DFT results

Q: What does r2SCAN, against HSE06's band edges give for the Cd_Al defect in S12A7 (Sr₁₂Al₁₄O₃₃) in No. 82?
A: The EA − EV is 1.11 eV, the deepest defect level measured from the nearest band edge is 1.11 eV, the defect PL peak position is 0.48 eV and the classical capture barrier is 0.05 eV.

Task: estimate the r2SCAN+rVV10 result for a (3 3 1) slab of NiSc₂Si in No. 225 (non-spin-polarized).
Answer: electron work function 3.26 eV

Task: estimate the HSE06 result for W₂TiO₈ in No. 13.
Answer: enthalpy of formation -2.31 eV/atom

Task: estimate the r2SCAN result for AlMgSi in No. 62.
Answer: ρ_calc 2.52 g/cc, signed distance to the hull of all other phases (positive above) 77 meV atom⁻¹, cohesive energy of the solid 3.35 eV/atom and electronic density of states at the Fermi level N(EF) 0.24 per eV per atom

Q: What does r2SCAN+rVV10 give for Hf₃Na₂Te₆ in No. 12?
A: The mean atomic volume is 29.2 Å^3/atom.

Task: estimate the the study of doping limits (r2SCAN, against HSE06's band edges) result for InAg₂BS₄ in No. 82.
Answer: CBM energy minus n-type Fermi-level pinning energy 0.84 eV and E_pin(p-type) − E_VBM 0.07 eV

Q: What does r2SCAN+U give for V₃Ni₃Li₄Sb₂O₁₆ in No. 12?
A: The highest magnetic moment on any atom is 1.67 Bohr magnetons, the volume magnetization μ0M is 0.04 T and the min(E_non-FM) − EFM is -2 meV per magnetic atom.

In the lab, LiInSe2 (Pna21) shows a band gap of 2.83 eV (298 K). In the lab, LiInSe2 (orthorhombic, Pna21) shows a band gap of 2.86 eV (direct).
Q: What does HSE06 give for chalcopyrite LiInSe2 in I-42d?
A: The computed minimum direct band gap is 2.57 eV and the computed fundamental gap including spin–orbit effects is 2.45 eV.

Task: estimate the the study of a defect in HSE06 (with r2SCAN+rVV10's lattice and size correction) result for the Ge_Sb defect in BiSbSe₃ in No. 62.
Answer: HSE06 donor ionization energy 0.80 eV, defect acceptor ionization energy EA − EV calculated with HSE06 0.63 eV and deepest defect level from the nearest band edge (HSE06) 0.63 eV

Q: What does r2SCAN give for the Beᵢ defect in ZrHf₂N₂ in No. 166?
A: The binding energy of a single interstitial Be atom is -1.47 eV, the effective volume of one added beryllium atom is 8.1 Å3 and the change in total magnetic moment of the cell on adding one Be atom is 0.00 Bohr magnetons.

Q: What does r2SCAN give for a (112̄1) slab of SnAgSc in No. 189?
A: The specific surface energy is 1.09 J/m2.

Task: estimate the r2SCAN result for a (1 1 0) slab of AlCu₁₆B₁₅Se₃₂ in No. 82.
Answer: specific surface energy 0.29 J/m2

Q: What does HSE06 give for K₃SbSeS₃ in No. 36?
A: The computed minimum direct band gap is 3.00 eV and the computed fundamental gap including spin–orbit effects is 2.97 eV.

Task: estimate the derived from HSE06, and from the study of doping limits (r2SCAN+rVV10, against HSE06's band edges) result for IrAsTe in No. 198.
Answer: Fermi energy range ΔEF between the two doping limits 1.18 eV

Task: estimate the r2SCAN+rVV10 result for BiBa₃O in No. 221.
Answer: ρ_calc 6.68 g/cc

Q: What does PBEsol give for a (1 0 1) slab of NiHf₄Ge₄ in No. 62 (non-spin-polarized)?
A: The specific surface energy is 1.72 J/m2.